Ti<sub>5</sub>Al in #65; WC; D(E) averaged from about 0.2 eV below to about 0.2 eV above E<sub>F</sub>: 1.309 states/eV per atom